## initially bare Ag(111), after adsorbing 1.2 Br per nm², 0.86 nm² cell
r²SCAN+rVV10 results
remark: from a provisional projection
pre-modification mean ICOHP of the Ag-Ag back bonds that survive, at surface Ag that becomes bonded to 1 added Br: -0.62 eV
avg. ICOHP (Ag–Ag back bonds, intact), after modification, surface Ag bound to 1 added Br: -0.58 eV